Calculated properties

alpha-Co(dca)2; r2SCAN; m$_h$* along c: 2.9 m_0; a-axis hole effective mass: 11 m_0; effective hole mass parallel to b: 12 m_0
LiCr2F6 (Pc); r²SCAN+U; hole mass 7° off the a-axis: 21 m_0; effective hole mass parallel to b: 28 m_0; hole effective mass at 7° from the c* axis: 36 m_0
Bi2(SO4)(TeO3)2 (C2/c); r2SCAN; hole mass 10° off the a-axis: 2.9 m_0; effective hole mass parallel to b: 7.6 m_0; hole effective mass at 10° from the c* axis: 7.7 m_0
Li$_3$CuZr$_2$S$_6$ (C2/m); r2SCAN; m$_h$* (14° from a*): 0.74 m_0; effective hole mass parallel to b: 0.77 m_0; hole mass 14° off the c-axis: 1.5 m_0